First-principles data

* chd adsorbed on Ir(111) precovered with 1.9 (Cp) per nm², 1.61 nm² cell, chd: 1,3-cyclohexadiene: rev-vdW-DF2 (remark: this method missed its lab check on clean surfaces; the layer has a lower arrangement that the search missed; the clean surface's cell may differ in width) change in adsorption energy relative to the clean surface (positive = weaker binding) 0.37 eV
* adsorbed CH3CHOH on Ru(0001) with preadsorbed CO at 9.8 per nm², 1.02 nm² cell: RPBE//rev-vdW-DF2 (remark: the same calculation in rev-vdW-DF2 missed its lab check on clean surfaces; includes a transfer of charge that depends on the cell, and is probably overstated; it binds differently on the clean surface) change in adsorption energy relative to the clean surface (positive = weaker binding) -0.11 eV
* CH3OH on Rh(111) in the presence of preadsorbed Cp (1.9 × 10¹⁴ cm⁻²), 1.57 nm² cell: rev-vdW-DF2 (remark: this method missed its lab check on clean surfaces; the clean surface's cell may differ in width; it binds differently on the clean surface) change in adsorption energy relative to the clean surface (positive = weaker binding) 0.12 eV
* atomic O adsorbed on Mo(321) precovered with 1.2 C6H6 per nm², 1.67 nm² cell: r2SCAN+rVV10//rev-vdW-DF2 (remark: the same calculation in rev-vdW-DF2 missed its lab check on clean surfaces; the clean surface's cell may differ in width) change in adsorption energy relative to the clean surface (positive = weaker binding) -0.13 eV
* SiH2I on CoSi(100) with mixed Co/Si termination and a Me-amd precoverage of 3.2 per nm², 1.56 nm² cell, Me-amd: N,N'-dimethylacetamidinate: optB88-vdW//rev-vdW-DF2 (remark: the same calculation in rev-vdW-DF2 missed its lab check on clean surfaces; the layer has a lower arrangement that the search missed; the clean surface's cell may differ in width) change in adsorption energy relative to the clean surface (positive = weaker binding) 0.93 eV
* H2 adsorbed on Al/Ir-terminated IrAl(110) precovered with 3.9 Al per nm², 1.02 nm² cell: RPBE//rev-vdW-DF2 (remark: the same calculation in rev-vdW-DF2 missed its lab check on clean surfaces; it may split as it lands) change in adsorption energy relative to the clean surface (positive = weaker binding) 0.01 eV
* Si-terminated tetragonal MoSi2(112) with 2.4 (CH3)3CN per nm² preadsorbed plus adsorbed atomic I, 1.65 nm² cell: r2SCAN+rVV10//rev-vdW-DF2 (remark: the same calculation in rev-vdW-DF2 missed its lab check on clean surfaces; the clean surface's cell may differ in width) change in adsorption energy relative to the clean surface (positive = weaker binding) 0.19 eV
* NbF5 adsorbed on the Si-terminated NbSi2(10-12) surface pre-covered by 5.2 I nm⁻², 1.53 nm² cell: r2SCAN+rVV10//rev-vdW-DF2 (remark: the same calculation in rev-vdW-DF2 missed its lab check on clean surfaces; a ligand has nearly left the adsorbed molecule; it binds differently on the clean surface) change in adsorption energy relative to the clean surface (positive = weaker binding) 0.33 eV